DFT results

crystal  symmetry  functional  refractive index along the b axis at 589 nm  refractive index nc at 589 nm  refractive index na at 589 nm
MgV2O6  P21  r2SCAN shifted to the HSE06 gap  2.29  2.33  2.67